r2SCAN with a full core hole gives an O atom (neighbours Ga at 1.86 Å (which has 4 O), Ga at 1.86 Å (4 O), In at 2.17 Å (5 O)) in amorphous InGaZnO4 of low density (5.24 g/cm³) (defect-free, quenched sample 3, 1 eV broadening, energy scale calibrated to ZnO's measured peak) (remark: such values missed their lab check; a learned potential made the glass) an O K-edge absorption onset at a cross section of 0.25 Mb of 532.10 eV, a centroid energy of the O K-edge absorption spectrum between 528 and 548 eV of 538.51 eV, a photon energy of the 1st of 3 absorption maxima at the oxygen K edge of 534.2 eV, an energy of the 2nd of 3 maxima in the oxygen K-edge X-ray absorption spectrum of 537.0 eV and an energy position of peak 3 of 3 in the O K-edge absorption spectrum of 541.6 eV.